When gaseous P(NH2)(OtBu)2⁻ (doublet, in loosely held pieces, anion of: aminobis(tert-butoxy)phosphine) is calculated with ωB97X-D3(BJ) (remark: the ion is at best metastable), the Hirshfeld charge on the P atom is 0.12 e and the Hirshfeld spin population on the P atom is 0.00.